Calculated properties

Compound	Space group	Method	Remark	σ$_{aa}$/τ at zero doping and T = 300 K [×10¹⁸ per Ω m s]	σ$_{aa}$/τ at zero doping and T = 600 K [×10¹⁸ per Ω m s]	σ$_{aa}$/τ at zero doping and T = 900 K [×10¹⁸ per Ω m s]	Ratio of c-axis electrical conductivity to relaxation time at room temperature without doping [×10¹⁸ per Ω m s]	Ratio of c-axis electrical conductivity to relaxation time at 600 K without doping [×10¹⁸ per Ω m s]	Ratio of c-axis electrical conductivity to relaxation time at 900 K without doping [×10¹⁸ per Ω m s]
Sc2Te3	P-31c	r²SCAN + spin-orbit coupling	The undoped crystal's own electrons and holes change the coefficient by 10 μV/K or more up to 10¹⁸ per cm³ at 300 K, up to 10¹⁹ at 600 K and up to 10²⁰ at 900 K, and the second set's often at heavier doping and lower temperature too. Those values hang on the gap, and on giving electrons and holes the same relaxation time. r2SCAN usually makes a gap too narrow. HSE06 gives these bands a gap of 0.54 eV	0.097	1.5	4.3	0.051	1.0	3.2
BiAsTeSe2	R3m	HSE06 + spin-orbit coupling	-	0.0072	0.28	1.4	0.0027	0.086	0.40